Computed values

We ran B3LYP-D4/C-PCM on HF2⁻-induced Si–H bond rupture in SiH(SiH3)2-H (a molecular model of silicon) in aqueous media (6 further explicit waters, etchant at 1 mol/L, associative path) (remark: this method missed its lab check) and found that its Gibbs free energy increase at 25 °C between the two points that define the ωB97M-V barrier is 92.3 kJ mol⁻¹.
We ran B3LYP-D4/C-PCM on the aqueous reaction Si(NHSiH3)2F-NHSiH3 + HF2⁻ (Si–N scission, SiN_x cluster model) (3 further explicit waters, etchant at 1 mol/L, associative path) (remark: this method missed its lab check; ωB97M-V's Si-N barriers are far below those from measured etch rates) and found that its Gibbs free energy increase at 25 °C between the two points that define the ωB97M-V barrier is 50.5 kJ mol⁻¹.
We ran B3LYP-D4/C-PCM on the aqueous Si(OH)3-OSiF3 + HF2⁻ reaction (Si–O cleavage, SiO2 cluster model) (3 further explicit waters, etchant at 1 mol/L, associative path) (remark: this method missed its lab check) and found that its Gibbs free energy increase at 25 °C between the two points that define the ωB97M-V barrier is 27.8 kJ mol⁻¹.
When the aqueous cleavage of the Si-O bond of Si(OSi(OH)3)2(OH)-OSi(OH)3 (a cluster model of SiO2) by HF2⁻ (3 further explicit waters, etchant at 1 mol/L, associative path) is calculated with B3LYP-D4/C-PCM (remark: this method missed its lab check), the Gibbs free energy increase at 25 °C between the two points that define the ωB97M-V barrier is 59.1 kJ mol⁻¹.
When the aqueous cleavage of the Si-O bond of Si(CH2NH2)(OH)2-OSiH3 (a cluster model of a low-k film or a silane's monolayer) by F⁻ (3 further explicit waters, etchant at 1 mol/L, associative path) is calculated with B3LYP-D4/C-PCM (remark: this method missed its lab check), the Gibbs free energy increase at 25 °C between the two points that define the ωB97M-V barrier is 65.9 kJ mol⁻¹.
We ran B3LYP-D4/C-PCM on Zr silicate Zr-O bond cleavage by HCl (Zr(OH)3-OSi(OH)3 cluster, water as solvent) (3 further explicit waters, etchant at 1 mol/L, its parts already together, a path on which the metal first binds the new group) (remark: this method missed its lab check; the vibrations don't confirm a saddle; the metal has fewer neighbors than in many solids, so may react far more easily than its film; the metal may hold too few waters; ωB97M-V's barriers on metals are below measured ones; forms with a further bridge, which can be much lower, were left out) and found that its Gibbs free energy increase at 25 °C between the two points that define the ωB97M-V barrier is 65.5 kJ mol⁻¹.
We ran B3LYP-D4/C-PCM on the cleavage of the Ga–As bond by H3PO4 in water for the Ga(OH)2(H2O)-AsH2 cluster model of GaAs (no further explicit waters, etchant at 1 mol/L, a path on which the metal first binds the new group) (remark: this method missed its lab check; the metal has fewer neighbors than in many solids, so may react far more easily than its film; the metal may hold too few waters; ωB97M-V's barriers on metals are below measured ones) and found that its Gibbs free energy increase at 25 °C between the two points that define the ωB97M-V barrier is 67.7 kJ mol⁻¹.
When the rupture of the Si–N linkage of the Si(OH)2-NH moiety in a ring-shaped silicon nitride model cluster, Si(OH)2NH(SiH2NH)3, by the OH⁻ ion in water (3 further explicit waters, etchant at 1 mol/L, associative path) is calculated with B3LYP-D4/C-PCM (remark: this method missed its lab check; ωB97M-V's Si-N barriers are far below those from measured etch rates), the Gibbs free energy increase at 25 °C between the two points that define the ωB97M-V barrier is 84.2 kJ mol⁻¹.